Computed values

La4Pd2Sn5 (C2/m, No. 12) by r2SCAN => ε′(633 nm) 2.6, ε″(633 nm) 21
Ni5SnP (P4/mmm, No. 123) by r2SCAN => ε′(633 nm) -6.7, ε″(633 nm) 18
Li2PdPb2 (Fddd, No. 70) by r2SCAN => ε′(633 nm) -4.8, ε″(633 nm) 8.1
Hf3GeN (Cmcm) by r2SCAN => ε′(633 nm) 2.0, ε″(633 nm) 17
Nb2Ru5CuB2 (P4/mbm) by r2SCAN => ε′(633 nm) 11, ε″(633 nm) 32
BaIn2As2 (R-3m, No. 166) by r2SCAN+rVV10 => ε′(633 nm) 19, ε″(633 nm) 7.0
Mg2Pd (Fd-3m, No. 227) by r2SCAN => ε′(633 nm) -12, ε″(633 nm) 10
Ca3AuGe3 (C2/m) by r2SCAN => ε′(633 nm) 12, ε″(633 nm) 13
RhPtSn2 (P-3m1) by r2SCAN => ε′(633 nm) -10, ε″(633 nm) 11
Hf3Ni2Rh (Cmmm, No. 65) by r2SCAN => ε′(633 nm) -0.82, ε″(633 nm) 12
LaNi2Sn (Pnma) by r2SCAN => ε′(633 nm) -0.23, ε″(633 nm) 23
Mn3B4 (Immm, No. 71) by r2SCAN => ε′(633 nm) 1.1, ε″(633 nm) 20